Q: What does LAK on r2SCAN geometries give for a Ga atom (bonded to 4 O; to 5 O without the defect; 1.92 Å from the defect) at an O vacancy (charge +2; the missing O was bonded to 2 Ga and 2 Zn; nearest metals Ga at 1.9 Å, Zn at 2.2 Å, Zn at 2.3 Å, Ga at 3.3 Å and Zn at 3.6 Å) in amorphous Ga-Zn oxide (Ga:Zn = 1:1) (remark: such values missed their lab check; a learned potential made the glass; includes a lasting rearrangement of the glass)?
A: The quadrupole coupling C_Q of ⁷¹Ga is -19.7 MHz.

Q: What does r²SCAN give for an ordered alloy with tin at a site fraction x = 1/16 on the ruthenium sublattice of Ru [P6₃/mmc] (neutral Ru15Sn cell of symmetry P-6m2, in tension along [0001], other stresses relaxed) (remark: run without spin, though a magnetic state lies lower at the highest stress)?
A: The transverse strain (perpendicular to the load and to [2-1-10], at 1% tensile strain) is -0.2 %, the transverse strain (perpendicular to the load and to [2-1-10], at 2.5% tensile strain) is -0.6 %, the transverse strain (perpendicular to the load and to [2-1-10], at 5% tensile strain) is -1.1 %, the transverse strain (perpendicular to the load and to [2-1-10], at 7.5% tensile strain) is -1.5 %, the transverse strain (perpendicular to the load and to [2-1-10], at 8.8% tensile strain) is -1.7 % and the transverse strain (perpendicular to the load and to [2-1-10], at 10% tensile strain) is -2.0 %.

Q: What does HSE06 give for the oxygen vacancy (V_O) close to the interface of ZnO(11-20) with amorphous Al₂O₃ (5.3 Å into the amorphous Al2O3 from interface 1, at a site bonded to 3 Al) (remark: one site in one model)?
A: The net spin moment (charge state +1) is 1 μB, the shortest distance across the vacancy, Al-Al (charge state +1) is 3.31 Å and the largest Hirshfeld spin of one atom, on Al (charge state +1) is 0.42 μB.

Task: estimate the r2SCAN molecular dynamics result for the recoil ejection of TiH from the surface of initially bare TiN(100), then modified (added H: 5.6 per nm²) (kick along the outward normal to the group TiH as a whole with ligands that it shared with its neighbours, which has 4 Ti-N and 3 H-Ti bonds to the surface and whose Ti lies 2.37 Å below the highest atom, 0.71 nm² cell at 0 K, one trajectory after a recoil of 9.044 eV).
Answer: rise of the TiH (at 97.67 fs) 3.52 Å, rise of the TiH (at 127.53 fs) 4.02 Å and rise of the TiH (at 161.4 fs) 4.52 Å

Q: What does DD-r2SCAN give for Coᵢ migration in HfSiO₄ [I4₁/amd] (path: the lowest for long-range travel along one line, charge 0) (remark: a rival form or path lies close; the supercell may bias an open shell's anisotropy; not checked against measurements)?
A: The slope of the migration barrier with tensile biaxial strain in the (001) plane is -63 meV/%, the slope of the migration barrier with tensile strain under uniaxial stress along [100] (minimum over orientations) is -54 meV/% and the slope of the migration barrier with tensile strain under uniaxial stress along [100] (maximum over orientations) is -6 meV/%.

Task: estimate the r2SCAN+rVV10 result for the band of the symmetric Si-C stretch of CH3 bonded to Si (one mode per cell) at the reacting site after the step O-H* + SiMe3(NMe2) → O-SiMe3* + HNMe2 on (101)-oriented alpha-cristobalite SiO₂ with 4.9 Q3 Si-OH surface sites per nm² (1.6 nm² cell) (remark: such values missed their lab check in r2SCAN+rVV10; the product may have lower forms; less sure, as it couples to atoms that were held).
Answer: harmonic wavenumber 602 cm-1 and harmonic wavenumber with D in place of H 546 cm-1

Q: What does r²SCAN give for the (101) surface of Al₂Cu [I4/mcm] (C16 structure, 18.7 Å slab, relaxed in the 1×1 cell, cut between atomic planes 1.20 Å apart, with Al outermost on both sides, for the Al atom 0.66 Å below the outermost atom)?
A: The outward displacement from the bulk site is -0.13 Å, the lateral displacement from the bulk site is 0.10 Å, the Bader charge is 0.79 e and the shortest Al-Cu distance is 2.493 Å.

Q: What does r²SCAN give for N migration by the interstitial mechanism in rutile SnO2 [P42/mnm] (path: the lowest for long-range travel along one line, charge +1) (remark: a change of spin could lower the barrier; a rival form or path lies close; the supercell may bias an open shell's anisotropy; not checked against measurements)?
A: The migration barrier at a hydrostatic volume change of -1.5% is 1.265 eV, the migration barrier at a hydrostatic volume change of +1.5% is 1.383 eV, the migration barrier at -2% biaxial strain in the (001) plane is 1.315 eV, the migration barrier at +2% biaxial strain in the (001) plane is 1.327 eV, the migration barrier at -1% strain under uniaxial stress along [100] in the most favourable orientation is 1.336 eV and the migration barrier at +1% strain under uniaxial stress along [100] in the most favourable orientation is 1.337 eV.

Q: What does r²SCAN give for a Ga atom (bonded to 4 O; to 5 O without the defect; 2.78 Å from the defect) at interstitial H (charge -1; as a hydroxyl; nearest metals Ga at 2.6 Å, In at 2.7 Å, Ga at 2.8 Å, Ga at 2.9 Å and Ga at 3.2 Å) in amorphous In-Ga oxide (In:Ga = 1:5) (remark: such values missed their lab check; a learned potential made the glass; metals trap two of the electrons, and in HSE06 such forms are almost never as stable as charge +1; includes a lasting rearrangement of the glass)?
A: The quadrupole coupling C_Q of ⁷¹Ga is 26.2 MHz and the field-gradient asymmetry η is 0.19.

Q: What does HISS give for S on O's site next to a vacancy of Ga in beta-Ga2O3 [C2/m] (on the Ga site with 4 O neighbours at a mean 1.84 Å and the O site with 3 Ga neighbours at a mean 1.87 Å, net spin 0 μB at charge +1 and 1 μB at charge 0) (remark: one charge is never the lowest (negative U); the same atoms are lower as another defect; a lower electronic state was found; it has rearranged away from the named sites; such values missed their lab check)?
A: The relaxation energy (charge +1, from the geometry of charge 0) is 3.15 eV, the Huang Rhys factor (charge +1, from the geometry of charge 0) is 42, the effective phonon energy (charge +1, along the +1/0 configuration coordinate) is 74 meV and the effective phonon energy (charge 0, along the +1/0 configuration coordinate) is 40 meV.

Q: What does optB88-vdW//rev-vdW-DF2 give for the dissociation of adsorbed HI into adsorbed H and I on Mo(110) with 3.6 preadsorbed PF₃ per nm² (1.12 nm² cell) (remark: the same calculation in rev-vdW-DF2 missed its lab check on clean surfaces' barriers; the saddle is mainly another motion than the bond's breaking)?
A: The activation barrier from the adsorbed reactant is 0.04 eV and the reverse activation barrier from the separately adsorbed products is 2.40 eV.

Q: What does PBEsol on HSE06 geometries give for Ta replacing Ga in zinc-blende GaAs (charge +1, spin 1/2, about D2d symmetry, nucleus: Ta with 4 As at 2.50 Å, part of the defect and with the most spin)?
A: The net spin on the atom (in its Voronoi cell) is 0.703 electrons.

Q: What does HSE06 give for the Ti-Zr pair (Ti_Al–Zr_Al) in wurtzite AlN [P6₃mc] (charge -1, spin 1/2, about Cs symmetry, nucleus: Zr with 5 N at 2.09 to 2.59 Å, part of the defect and with the most spin) (remark: hardly checked against measurements for such a metal; the ground state is unsure; much of the isotropic part may be the PAW potential's error; the isotropic part is numerically unsure by about 3 MHz; the orbital term is left out, and may be large; the isotropic part lacks core polarization)?
A: The isotropic ⁹¹Zr hyperfine coupling a is 34.4 MHz.

Q: What does LAK on r2SCAN geometries give for an O atom (bonded to 2 Ga and 1 Zn; to 3 Ga without the defect; 3.90 Å from the defect) at interstitial H (charge +1; as a hydroxyl; nearest metals Zn at 2.5 Å, Ga at 2.6 Å, In at 2.6 Å, Ga at 2.8 Å and Ga at 2.8 Å) in amorphous 1:4:1 indium-gallium-zinc oxide (remark: such values missed their lab check; a learned potential made the glass; includes a lasting rearrangement of the glass)?
A: The quadrupole coupling C_Q of ¹⁷O is 4.83 MHz.

Task: estimate the r²SCAN result for a Ga atom (bonded to 5 O; 3.31 Å from the defect) at an O vacancy holding one H (charge -1; as H on metal; the missing O was bonded to 2 Ga and 1 Zn; nearest metals Ga at 1.4 Å, Zn at 1.8 Å, Ga at 2.2 Å, Ga at 3.1 Å and Ga at 3.2 Å) in Ga-Zn-O in the amorphous phase (Ga:Zn at. ratio 2:1) (remark: not checked against measurements; a learned potential made the glass; metals trap two of the electrons; without the cell's charged background, about 0.2 eV higher per unit of positive charge; with the core hole its sign may differ).
Answer: initial-state Ga 1s binding-energy shift (relative to its element's mean in the defect-free film) -0.19 eV and initial-state Ga 1s binding-energy shift (relative to the same atom without the defect) -0.04 eV

Q: What does optB86b-vdW on r2SCAN geometries give for Sn migration by the vacancy mechanism in VN [P-6m2] (on V's site, paired with a vacancy of V) (remark: not checked against measurements; a structure wasn't relaxed in its final electronic state)?
A: The solute-vacancy binding energy (positive if they attract) is 0.66 eV.

Task: estimate the r2SCAN with a full core hole result for an O atom (neighbours Ga at 1.96 Å (which has 5 O), Zn at 2.08 Å (5 O), In at 2.15 Å (6 O), In at 2.18 Å (5 O)) in amorphous 1:1:2 indium-gallium-zinc oxide (defect-free, quenched sample 7, 1 eV broadening, energy scale calibrated to ZnO's measured peak) (remark: not checked against measurements; a learned potential made the glass).
Answer: peak cross-section of the O K-edge absorption (1st of 2 peaks) 0.98 Mb and peak cross-section of the O K-edge absorption (2nd of 2 peaks) 0.88 Mb

Task: estimate the HSE06 result for an O vacancy with added H near the interface of HfO2 on Ge(001) (0.4 Å into the amorphous HfO2 from interface 1, the upper (001) face of Ge against HfO2) (remark: one site in one model; shallow levels aren't counted; the passivant doesn't stay bonded at the defect; includes a wider rearrangement of the stack).
Answer: stable charge with the Fermi level at the VBM of Ge 3 e and stable charge with the Fermi level at the CBM of Ge 1 e

Task: estimate the r2SCAN with HSE06 band edges result for Pb replacing Ti in cubic TiSrO₃ [Pm-3m] (remark: a charge may not be stable).
Answer: highest stable charge 0.00 e and lowest stable charge -2 e

Q: What does r2SCAN on r2SCAN+rVV10 geometries give for a surface Ti atom (bonded to 5 O, and to O of the adsorbate; 0.9 Å below the adsorbate-free surface's top heavy atom; one of 2 alike) beside intact adsorbed acetylacetone (enol) on bare anatase TiO2(101) (coverage 0.86 per nm²)?
A: The Bader charge of Ti (ground state) is 2.27 e and the range of the initial-state Ti 2p3/2 shifts over the like atoms (highest less lowest) is 0.25 eV.

Task: estimate the r²SCAN result for H at an interstitial site in low-density amorphous InGaZnO₄, ρ = 5.24 g cm⁻³ (168-atom sample no. 2, Fermi level at the conduction band minimum, against ½H2) (remark: a learned potential made the glass; the activation energy is too high, to judge by measurements).
Answer: lowest formation energy plus long-range migration barrier (charge +1) 0.13 eV

Q: What does r²SCAN give for Si on N's site with added H near the interface of Si3N4 on the polar faces of GaN (3.9 Å into the GaN from interface 1, the Ga face, (0001), of GaN against Si3N4) (remark: one site in one model; includes a wider rearrangement of the stack; its depth differs with its charge; not checked against measurements)?
A: The passivation reaction energy (negative if exothermic) exchanging atoms with H2 molecules (Fermi level at mid-gap of GaN) is 0.73 eV.

Task: estimate the HSE06 result for the Ga-vacancy pair (Ga_Ge–V_Ge) in Ge-I (at the measured lattice, charge -2, spin 1/2, about Cs symmetry) (remark: probably depends on the cell's size; sensitive to the k-mesh).
Answer: net spin on all the Ga atoms 0.00 electrons and net spin on all the Ge atoms 1.00 electrons

Q: What does HSE06+D3(BJ)//r2SCAN+rVV10 give for an isolated In atom on a single WSe₂ layer (remark: the same calculation in r2SCAN+rVV10 missed its lab check on metal adatoms)?
A: The adsorption energy from the free atom (negative if bound) is -1.101 eV.